With r2SCAN, we obtain for Rh2PdSn4 in No. 166 a number of 4d electrons per rhodium atom in filled states of 8.5, an occupied Rh 4d band center relative to the Fermi level of -2.54 eV, a number of 4d electrons per palladium atom in filled states of 9.3, an occupied Pd 4d band center relative to the Fermi level of -3.31 eV, a number of 5s electrons per tin atom in filled states of 1.4 and an occupied Sn 5s band center relative to the Fermi level of -7.51 eV. With r2SCAN, we obtain for AcNiZn in No. 187 a number of 3d electrons per zinc atom in filled states of 9.9 and an occupied Zn 3d band center relative to the Fermi level of -7.43 eV. Calculations on Cr5SnSe8 in Cm with r2SCAN yield a number of 3d electrons per chromium atom in filled states of 4.8, an occupied Cr 3d band center relative to the Fermi level of -2.68 eV, a number of 5s electrons per tin atom in filled states of 1.9, an occupied Sn 5s band center relative to the Fermi level of -6.79 eV, a number of 5p electrons per tin atom in filled states of 1.7 and a number of 4p electrons per selenium atom in filled states of 4.6. With r2SCAN, we obtain for Ba2CrO5 in No. 12 a number of 5p electrons per barium atom in filled states of 5.9, a mean energy of the filled barium 5p states measured from the valence band edge of -11.02 eV, a number of 3d electrons per chromium atom in filled states of 3.9, a mean energy of the filled chromium 3d states measured from the valence band edge of -5.29 eV, a number of 2p electrons per oxygen atom in filled states of 4.9 and a mean energy of the filled oxygen 2p states measured from the valence band edge of -3.17 eV. With r2SCAN, we obtain for Ti3TaNi12 in P4/mmm a number of 3d electrons per titanium atom in filled states of 2.9, an occupied Ti 3d band center relative to the Fermi level of -3.47 eV, a number of 5d electrons per tantalum atom in filled states of 4.1, an occupied Ta 5d band center relative to the Fermi level of -4.28 eV, a number of 3d electrons per nickel atom in filled states of 8.8 and an occupied Ni 3d band center relative to the Fermi level of -2.93 eV. Calculations on V4GaAl in Cmmm with r2SCAN yield a number of 3d electrons per vanadium atom in filled states of 4.0, an occupied V 3d band center relative to the Fermi level of -1.44 eV, a number of 4s electrons per gallium atom in filled states of 1.2, an occupied Ga 4s band center relative to the Fermi level of -6.99 eV, a number of 4p electrons per gallium atom in filled states of 2.6 and an occupied Ga 4p band center relative to the Fermi level of -2.97 eV. With r2SCAN, we obtain for Ho2Co3Ga9 in No. 63 a number of 5d electrons per holmium atom in filled states of 2.4, an occupied Ho 5d band center relative to the Fermi level of -2.83 eV, a number of 3d electrons per cobalt atom in filled states of 8.0, an occupied Co 3d band center relative to the Fermi level of -1.46 eV, a number of 4s electrons per gallium atom in filled states of 1.0 and an occupied Ga 4s band center relative to the Fermi level of -6.67 eV. With r2SCAN, we obtain for CaZn4Al2 in No. 139 a number of 3d electrons per zinc atom in filled states of 10, an occupied Zn 3d band center relative to the Fermi level of -8.05 eV, a number of 3p electrons per aluminum atom in filled states of 3.1 and an occupied Al 3p band center relative to the Fermi level of -4.21 eV. With r2SCAN, we obtain for PrPtF7 in No. 14 a number of 5d electrons per praseodymium atom in filled states of 0.9, a mean energy of the filled praseodymium 5d states measured from the valence band edge of -3.74 eV, a number of 5d electrons per platinum atom in filled states of 7.3, a mean energy of the filled platinum 5d states measured from the valence band edge of -3.15 eV, a number of 2p electrons per fluorine atom in filled states of 5.5 and a mean energy of the filled fluorine 2p states measured from the valence band edge of -3.23 eV. With r2SCAN, we obtain for NiIr3Si2 in No. 26 a number of 3d electrons per nickel atom in filled states of 8.9, an occupied Ni 3d band center relative to the Fermi level of -1.99 eV, a number of 5d electrons per iridium atom in filled states of 8.1, an occupied Ir 5d band center relative to the Fermi level of -3.72 eV, a number of 3p electrons per silicon atom in filled states of 2.8 and an occupied Si 3p band center relative to the Fermi level of -5.45 eV. With r2SCAN, we obtain for CaSnO3 in R-3c a number of 5s electrons per tin atom in filled states of 0.6, a mean energy of the filled tin 5s states measured from the valence band edge of -6.35 eV, a number of 5p electrons per tin atom in filled states of 0.9, a mean energy of the filled tin 5p states measured from the valence band edge of -3.52 eV, a number of 2p electrons per oxygen atom in filled states of 5.2 and a mean energy of the filled oxygen 2p states measured from the valence band edge of -1.63 eV. With r2SCAN, we obtain for MnPt12Ga3 in P4/mmm a number of 3d electrons per manganese atom in filled states of 5.5, an occupied Mn 3d band center relative to the Fermi level of -2.86 eV, a number of 5d electrons per platinum atom in filled states of 8.9, an occupied Pt 5d band center relative to the Fermi level of -3.48 eV, a number of 4s electrons per gallium atom in filled states of 1.3 and an occupied Ga 4s band center relative to the Fermi level of -6.88 eV.